Calculated properties

Compound; Case; Theory; Remark; Result
MoO2Br2* + BH2* → MoO2Br* + BH2Br* on Mo(111); -; harmonic transition-state theory on rev-vdW-DF2; "this method missed its lab check on barriers; only an estimate, as no saddle converged; a reactant or product has no intact minimum"; "lg(kf/s⁻¹) at 200 °C, site-normalised, unit coverages -3.8; lg(kf/s⁻¹) at 300 °C, site-normalised, unit coverages -0.9; lg(kf/s⁻¹) at 400 °C, site-normalised, unit coverages 1.1"
amorphous InGaZnO4 of low density (5.53 g/cm³); "O atom (bonded to 2 In and 2 Zn; 3.98 Å from the defect) at an O vacancy holding one H (charge -1; as H on metal; the missing O was bonded to 3 In and 1 Ga; nearest metals Ga at 2.0 Å, In at 2.2 Å, In at 2.3 Å, In at 2.7 Å and In at 3.0 Å)"; DFT (r2SCAN); "such values missed their lab check; a learned potential made the glass; metals trap two of the electrons, and in HSE06 such forms are almost never as stable as charge +1"; "C_Q(¹⁷O) -3.47 MHz; EFG asymmetry parameter η 0.14"
gas-phase dissociation Zr(OMe)4(OH2)⁻ (in loosely held pieces) → Zr(OMe)4⁻ + H2O; -; ωB97M-V//ωB97X-D3(BJ); "not checked against measurements; the ion is at best metastable"; dissociation energy at 0 K 0.56 eV
amorphous In2O3 (a-In2O3); "In atom (neighbours O at 2.11, 2.14, 2.14, 2.16 and 2.43 Å; H at 1.89 Å; nearest metal In at 3.23 Å; 1.89 Å from the defect) at interstitial H (charge -1; as H on metal; nearest metals In at 1.9 Å, In at 1.9 Å, In at 2.6 Å, In at 2.6 Å and In at 3.8 Å)"; DFT (r2SCAN); "such values missed their lab check, which had only other elements; a learned potential made the glass; usually not the lowest form at this charge"; "C_Q(¹¹⁵In) 201 MHz; EFG asymmetry parameter η 0.49"
elementary step SiF3* + * → SiF2* + F* on Ir(111); -; rev-vdW-DF2; not checked against measurements; ΔE_rxn (species adsorbed separately) 1.13 eV
polar orthorhombic (Pca21) HfO2 with La on 12.5% of the cation sites, Ge on 6.25% of the cation sites and compensating vacancies on 3.12% of the O sites; stress-free, one quasi-random Hf26La4Ge2O62 cell, single domain, axis 1 the long one and 3 along the polarization as counted from fluorite; hybrid DFT (HSE06); "not checked against measurements; the polar phase is strongly distorted"; "elastic modulus C44 66 GPa; elastic modulus C55 10 GPa; elastic modulus C66 75 GPa"
amorphous Al2O3 with 7.2 OH/nm²; "reaction O-H* + MoCl5 → O-MoCl4* + HCl at a full inhibitor layer of acetic acid (bound by AcOH + OH* → C2H3O2* + H2O; 5.4 per nm²), 1.11 nm² supercell, gas pressure 10 Pa"; transition-state theory on optB88-vdW//r²SCAN+rVV10; "not checked against measurements; a higher saddle may lie on the way; a product has no bond to the surface, and might desorb; a surface atom is drawn up, over an unknown barrier; an unconfirmed saddle; one patch of a glass that a learned potential made; other bonds change too; the reference layer relaxed to a lower form; the slab has a lower form; with estimated vibrations"; lg(k_rev/s⁻¹), T = 400 °C 6.0
amorphous SiO2 with 4.1 OH/nm²; "band of the Si-O stretch of OH bonded to Si (mixed with the motion of the slab's own bonds; one mode per cell) at the reacting site after the step O-H* + SiMe3Cl → O-SiMe2Cl* + CH4, 1.5 nm² surface cell"; DFT (PBEsol); "not checked against measurements; one small patch, and a learned potential made the glass; the product may have lower forms; less sure, as it couples to atoms that were held; rough, from few k-points"; absolute IR intensity A per cell (E ∥ surface, both directions summed) 310 km/mol
unsupported 3-cation-layer slab model of the rutile (P42/mnm) SnO2 (001) surface; zero adsorbate coverage; r²SCAN+rVV10; not checked against measurements; interlayer spacing between cation layers 1 and 2 (numbered from the surface, averaged over both faces) 1.504 angstrom
wurtzite Al0.67Sc0.33N with Mg on 18.8% of the cation sites and compensating vacancies on 6.25% of the N sites; stress-free, one quasi-random Al23Sc16Mg9N45 cell; r²SCAN+rVV10; -; "effective coordination number (ECN) of Al 3.8; d_mean(Al), bond length 1.895 angstrom; effective coordination number (ECN) of Sc 4.1; d_mean(Sc), bond length 2.097 angstrom; effective coordination number (ECN) of Mg 3.4; d_mean(Mg), bond length 2.059 angstrom"
hydroxylated m-ZrO2(-111) with 4.5 × 10¹⁴ bridging OH/cm²; "reaction C6H11O* + H2 → C6H12O + H* at a full inhibitor layer of 3-hexyne (bound by hexyne + H* → C6H11*; 3.0 per nm²), 1.33 nm² supercell, gas pressure 10 Pa"; transition-state theory on r²SCAN+rVV10; this method missed its lab check on layers' densities and losses; "Arrhenius activation energy for product desorption into the gas phase at 250 °C 0.90 eV; log10(ν_des / s⁻¹) of the gaseous product at 250 °C 19.3; common logarithm of k_des in s⁻¹ for the volatile product at 250 °C 10.7"
clean Cu(111) surface; reaction thiophene → C4H3S* + H* (by C-H scission), 0.88 nm² supercell, gas pressure 10 Pa; transition-state theory on rev-vdW-DF2//r²SCAN+rVV10; "this method missed its lab check on sticking probabilities; assumes that the H is carried off"; "base-10 logarithm of the per-site net rate in s⁻¹ at 150 °C, assuming no competing reactions -7.1; base-10 logarithm of the per-site net rate in s⁻¹ at 250 °C, assuming no competing reactions -5.6; base-10 logarithm of the per-site net rate in s⁻¹ at 350 °C, assuming no competing reactions -4.5; base-10 logarithm of the per-site net rate in s⁻¹ at 450 °C, assuming no competing reactions -3.7"